DFT (r2SCAN) predicts that Pt2NiGa [I4/mmm] has an enthalpy of formation of -0.45 eV/atom.

DFT (r2SCAN) gives Co2SeS3 [P212121] a V/N of 15.0 Å³/atom.

derived from HSE06, and from the study of doping limits (r2SCAN+rVV10, against HSE06's band edges) predicts that NaLi2Mg6Ga3Te12 [I-42m] has a doping-limit window width of 0.61 eV.

DFT (r2SCAN) gives the (001) surface of Lu2Si2O7 [P43212] a surface energy σ of 1.26 J m-2.

DFT (r2SCAN) predicts that the (021) Ga2ZnBeAs2Te2 surface [#17] has a surface energy σ of 0.53 J m-2.

DFT (r2SCAN) gives Al2InScO6 [#26] a V/N of 9.5 Å³/atom.

HSE06, as a correction to r2SCAN gives the (001) surface of CsLaTh2O6 [P21/m] a HSE06 ionization potential of the most stable surface of 2.75 eV and a depth of the HSE06 conduction band minimum below the vacuum level of -1.71 eV.

r2SCAN+U+rVV10 gives TlNi2GeO7As [#159] a largest atomic magnetic moment of 1.71 μ_B, a μ_0M_s of 0.00 T and a ferromagnetic stabilization energy relative to the lowest competing magnetic order of -6 meV per magnetic atom.